Relaxed structures from a DFT study of the recoil ejection of AlF from the surface of initially bare Al(110), then modified (added F: 13.3 per nm²); 5 Al-F and 1 F-Al bonds to the surface and whose Al lies 2.37 Å below the highest atom

They can include metastable forms, forms that only their symmetry keeps from distorting, and reference structures, such as a clean host or a free molecule. Many lattices were held, and may come from another functional. Learned potentials proposed many of the starting structures, and made any amorphous part.

A slab (64 Al and 12 F atoms), relaxed in r2SCAN with the first 24 atoms held:
76
Lattice="11.281 0 0 0 7.9769 0 0 0 28.1" pbc="T T F"
Al 1.41 1.994 2
Al 4.23 1.994 2
Al 7.051 1.994 2
Al 9.871 1.994 2
Al 1.41 5.983 2
Al 4.23 5.983 2
Al 7.051 5.983 2
Al 9.871 5.983 2
Al 0 0 3.41
Al 2.82 0 3.41
Al 5.641 0 3.41
Al 8.461 0 3.41
Al 0 3.988 3.41
Al 2.82 3.988 3.41
Al 5.641 3.988 3.41
Al 8.461 3.988 3.41
Al 1.41 1.994 4.82
Al 4.23 1.994 4.82
Al 7.051 1.994 4.82
Al 9.871 1.994 4.82
Al 1.41 5.983 4.82
Al 4.23 5.983 4.82
Al 7.051 5.983 4.82
Al 9.871 5.983 4.82
Al 0.007 0.01 6.23
Al 5.647 3.981 6.235
Al 2.83 0.006 6.265
Al 5.654 0.001 6.303
Al 8.446 0.011 6.252
Al 0 3.989 6.26
Al 2.839 3.983 6.273
Al 8.445 3.987 6.275
Al 9.858 5.989 7.65
Al 1.409 2.005 7.712
Al 4.249 1.985 7.75
Al 9.876 2.011 7.728
Al 1.416 5.993 7.695
Al 4.253 5.992 7.736
Al 7.052 5.967 7.73
Al 7.056 2.004 7.77
Al 2.792 0.026 9.138
Al 11.274 0.023 9.145
Al 2.864 4.026 9.114
Al 5.646 3.966 9.138
Al 8.484 0.047 9.218
Al 11.223 3.998 9.196
Al 5.696 0.026 9.256
Al 8.488 3.885 9.336
Al 9.852 6.014 10.412
Al 1.457 2.111 10.517
Al 7.035 5.945 10.513
Al 1.428 5.971 10.489
Al 9.991 1.933 10.701
Al 4.233 1.954 10.697
Al 4.239 6.089 10.661
Al 7.039 1.944 10.776
Al 2.664 0.025 11.864
Al 5.589 4.044 11.87
Al 2.873 4.074 11.908
F 9.995 6.452 12.166
Al 0.339 1.034 12.768
Al 8.509 1.408 12.883
F 2.198 4.129 13.603
F 8.708 4.966 13.636
F 8.545 7.782 13.786
Al 9.822 6.46 13.918
F 11.274 5.281 13.965
F 0.615 2.277 14.083
F 11.011 7.805 14.058
F 8.478 2.519 14.31
Al 0.812 3.916 14.74
Al 8.792 4.125 15.185
F 10.419 3.589 15.504
F 9.439 5.932 15.567
F 1.593 4.175 16.161
F 7.59 4.059 16.292
